DFT results

When Pd3NiAu2 [P4/mmm, tetragonal] is calculated with LDA (VWN), the net spin moment is 0.2 μ_B/atom.
When MgV2O4 [I41/amd, tetragonal] (at 5 GPa) is calculated with CAM-B3LYP, the net spin moment is 0.0 μ_B/atom.